Calculated properties

Compound; Space group; Method; Result
TaVPt2; Cmmm; DFT (r2SCAN); "occupation n_5d per Ta atom 4.0; centroid of the occupied Ta 5d PDOS (E_F = 0) -3.01 eV; occupation n_3d per V atom 3.8; centroid of the occupied V 3d PDOS (E_F = 0) -1.74 eV; occupation n_5d per Pt atom 8.8; centroid of the occupied Pt 5d PDOS (E_F = 0) -4.35 eV"
ordered ScPtIn1.5Ga0.5; #8; DFT (r2SCAN); "average Bader volume of Sc 12.4 Å^3; average Bader volume of Pt 26.0 Å^3; average Bader volume of In 21.5 Å^3; average Bader volume of Ga 16.1 Å^3"